First-principles data

Q: What does DFT (PBEsol) give for CuCdO2 in I-42d?
A: The electronic density of states near the Fermi level (within about 0.2 eV) is 0.533 states/eV per atom, the spin polarisation near the Fermi level is -41.36 % and the largest on-site spin moment is 0.538 μ_B.

Task: estimate the r2SCAN-L result for CaFeNiSi2 in I-4m2 (-3% biaxial strain in the (001) plane, other dimensions held).
Answer: electronic density of states near the Fermi level (within about 0.2 eV) 0.413 states/eV per atom, strain energy Es 28.52 meV per atom and mean in-plane stress (negative in compression) -10.45 GPa

Q: What does vdW-DF2 give for W2ReS6 in Cm?
A: The electronic density of states near the Fermi level (within about 0.2 eV) is 0.563 states/eV per atom.

Task: estimate the HSE06 hybrid DFT result for VTaGe in Imma (-2.4% uniaxial strain along [100], other dimensions held).
Answer: electronic density of states near the Fermi level (within about 0.2 eV) 0.404 states/eV per atom, strain energy Es 10.41 meV per atom and stress along the uniaxial loading direction (positive for tension) -9.315 GPa

Task: estimate the HSE06 hybrid DFT result for Al4Ru5Nb in P4/mmm (at 6 GPa).
Answer: electronic density of states near the Fermi level (within about 0.2 eV) 0.329 states/eV per atom

Task: estimate the SG4 result for NiRh2Cu5 in Pmmm.
Answer: electronic density of states near the Fermi level (within about 0.2 eV) 1.112 states/eV per atom

Task: estimate the SCAN result for AlB2-type NbB2 in P6/mmm (+4.5% shear strain between [1-100] and [11-20]).
Answer: electronic density of states near the Fermi level (within about 0.2 eV) 0.330 states/eV per atom and mean Fermi speed 8.364 10⁵ m/s

Task: estimate the r2SCAN meta-GGA result for Ta2Co2Al in P4/mbm (+1.5% biaxial strain in the (001) plane) (remark: doubtful: the k-mesh, or the interpolation on it, may be too coarse).
Answer: electronic density of states near the Fermi level (within about 0.2 eV) 0.632 states/eV per atom